Pt<sub>4</sub>Ti<sub>4</sub>Si<sub>3</sub>Ge (P-43m, no. 215)
functional: DFT (PBEsol)
remark: doubtful
static dielectric constant: 23.3

AlGaO3 (R3c)
functional: DFT (PBEsol)
static dielectric constant: 12.6

Zn<sub>2</sub>BeTe<sub>3</sub> (Imm2, no. 44)
functional: DFT (r2SCAN)
static dielectric constant: 9.8

Tl<sub>2</sub>KCsO<sub>2</sub> (P-1, no. 2)
functional: DFT (PBEsol)
static dielectric constant: 10.8

Mg<sub>2</sub>SiGeO<sub>6</sub> (R3, no. 146)
functional: DFT (PBE)
static dielectric constant: 10.8

Ga<sub>2</sub>Al<sub>2</sub>P<sub>3</sub>As (Amm2, no. 38)
functional: DFT (PBEsol)
static dielectric constant: 12.0

CdIn<sub>2</sub>Se<sub>4</sub> (cadmium indium selenide) (P-42m, no. 111)
functional: DFT (PBE)
remark: doubtful
static dielectric constant: 11.7

ScLaSi<sub>2</sub>O<sub>7</sub> (C2, no. 5)
functional: DFT (PBE)
static dielectric constant: 12.7

ordered InSe<sub>0.25</sub>S<sub>0.75</sub> (R3m, no. 160)
functional: PBE+D3(BJ)
remark: doubtful
static dielectric constant: 10.4

Sn<sub>2</sub>SiGeO<sub>8</sub> (Immm, no. 71)
functional: DFT (PBE)
remark: doubtful
static dielectric constant: 14.4

Pt<sub>3</sub>Cs<sub>2</sub>S<sub>4</sub> (Fmmm, no. 69)
functional: DFT (PBEsol)
static dielectric constant: 9.8

ordered Al<sub>0.5</sub>In<sub>0.5</sub>N (Cm, no. 8)
functional: DFT (PBE)
remark: doubtful
static dielectric constant: 11.3